{"formula": "gaseous Zn(SiH3)", "case": "name: (silyl)zinc", "xc": "ωB97M-V//ωB97X-D3(BJ)", "ΔE_relax (cation, neutral geometry → cation geometry) [eV]": -0.28, "negative-ion energy change on relaxing from the neutral's geometry [eV]": -0.22}
{"formula": "am-Al2O3 with a surface F concentration of 7.2 at./nm²", "case": "C atom (in C2H6In; bonded to 3 H and In; one of 2 alike) of reacted InMe3 (split into C2H6In (on F) and CH3 (on Al)), surface concentration Γ = 0.90 nm⁻²", "xc": "PBEsol ΔSCF on r2SCAN+rVV10 geometries", "remark": "not checked against measurements; one small patch, and a learned potential made the glass; the surface is metastable, as it has a lower form; other products may be lower", "C 1s core-level shift (CLS) referenced to C with 3 H and one In as bonded neighbors in the free TMIn molecule [eV]": 1.60}